ScHf2Rh4Zn (R-3m), Al substituting for Zn, 1 in 4; r2SCAN meta-GGA; lattice constant a 4.489 Å; c-axis lattice parameter 22.07 Å; avg. dopant–NN distance (14 neighbors) 2.905 Å; change in average atomic volume 0.245 %
rhombohedral In₃Pd₄ (R3̄), Ag on the In site (Ag_In), substitution level 1/12; r2SCAN meta-GGA; substitutional energy 0.85 eV
tetragonal Al₅Ni₂RhRu₂ (P4mm); DFT (PBEsol) (remark: without LO-TO splitting); maximum zone-center phonon frequency (no LO-TO splitting) 406 1/cm
monoclinic HgCd₇S₇Se (Cm); r2SCAN meta-GGA; lattice constant a 13.63 Å; lattice parameter b 8.377 Å; c-axis lattice parameter 9.954 Å
tetragonal Sn₂Rh (I4/mcm), Ir on the Rh site (Ir_Rh), substitution level 1/8; rev-vdW-DF2; electronic DOS in a window of about ±0.4 eV centered on the Fermi energy 0.384 states/eV per atom
CsKLi2TiSe4 (P2); r2SCANh; median optical transition energy 6.679 eV
tetragonal Sc₄AsSe₄ (I4/m), (110) slab, 18.0 Å thick film; HSE06 hybrid DFT (remark: doubtful: it includes the strain energy of another functional's geometry); surface energy σ 0.90 J m-2
Ga4Al2AsSb5 (C2); HSE06 hybrid DFT; ΔHf -0.29 eV per atom
AgInTe2 (I-42d), Hf substituting for Ag, 1 in 10; DFT (PBEsol) (remark: doubtful); substitutional energy 1.30 eV
orthorhombic SnTa₅ (Cmmm); rev-vdW-DF2; electronic DOS in a window of about ±0.2 eV centered on the Fermi energy 0.741 states/eV per atom
orthorhombic Pt₃PdGe₂ (Pmc2₁); HSE06 hybrid DFT; volume 15.4 Å3/atom
monoclinic strontium arsenide (C2/m), Ge on the As site (Ge_As), substitution level 1/14; B1WC; theoretical largest gap near EF 0.446 eV; theoretical electronic gap between occupied and empty levels 0.446 eV; total spin magnetic moment of the cell 1 Bohr magnetons; maximum local spin moment 0.462 Bohr magnetons
TiHf₂Se₂Te₄, As on the Te site (As_Te) (next to 3 Hf) in a sheet, substitution level 1/12; r2SCAN meta-GGA; WF 5.36 eV
TaSiGe (P3112); HSEsol; bulk modulus B0 194 GPa
tetragonal Al₄Ni₃Pt (I4/mmm); vdW-DF2; electronic DOS in a window of about ±0.4 eV centered on the Fermi energy 0.426 states/eV per atom
zinc silicate phase II, Pd on the Zn site (Pd_Zn), substitution level 1/12; r2SCAN+rVV10; total spin magnetic moment of the cell 2 Bohr magnetons; maximum local spin moment 1.339 Bohr magnetons